Calculated properties

BiCl6Li2Rb (space group R-3), (11-20) facet, d_slab = 9.9 Å | DFT (LDA) | ionization energy: 7.21 eV
Ag2CuSnSe4 (space group I-4), (100) surface, 11.7 Å film | HSEsol | ionization energy: 5.52 eV
CuGaSe3Zn (space group Cm), (010) facet, d_slab = 4.0 Å | hybrid DFT (HSE06) | ionization energy: 5.86 eV
AgP2ScSe6, Te replacing Se (Te_Se) in a sheet, 1 in every 18 substituted | hybrid DFT (HSE06) | ionization energy: 6.20 eV